{"compound": "TaReTe4", "space_group": "Pmma", "method": "rev-vdW-DF2", "theoretical energy gap [eV]": 0.39}
{"compound": "Al5GaAs6", "space_group": "Pmm2, orthorhombic", "system": "under an applied pressure of 2 GPa", "method": "hybrid DFT (HSE06)", "theoretical energy gap [eV]": 2.05}
{"compound": "Sn5Si4C", "space_group": "Imm2", "method": "hybrid DFT (HSE06)", "theoretical energy gap [eV]": 0.00}
{"compound": "K2AuCuSe2", "space_group": "C2/m", "system": "-1.5% biaxial strain in the (010) plane", "method": "PBEsol+D3", "theoretical energy gap [eV]": 1.40}